Simulation summary

near-interface interstitial O atom in the Al2O3-on-Al0.25Ga0.75N(0001) stack, 5.9 Å into the Al0.25Ga0.75N from interface 1, the Ga face, (0001), of Al0.25Ga0.75N against Al2O3, bonded to 1 Al + 3 Ga at charge +2, bonded to 1 Al + 2 Ga at charge -2; HISS (remark: one site in one model; a metastable level in HSE06; its depth differs with its charge; the same calculation in HSE06 missed its lab check); trap energy ET − EV for the -1/-2 transition, with respect to the Al0.25Ga0.75N valence band: 3.02 eV
N vacancy near the Si3N4/polar-Al0.25Ga0.75N interfaces, interface 1, a-Si3N4 on the metal face of Al0.25Ga0.75N(0001), 5.5 Å into the Si3N4, site coordinated by 3 Si; HISS (remark: one site in one model; a metastable level in HSE06; the defect moves or rebonds away from this site; the same calculation in HSE06 missed its lab check); trap energy ET − EV for the +1/0 transition, with respect to the Al0.25Ga0.75N valence band: 3.72 eV; trap energy ET − EV for the 0/-1 transition, with respect to the Al0.25Ga0.75N valence band: 2.27 eV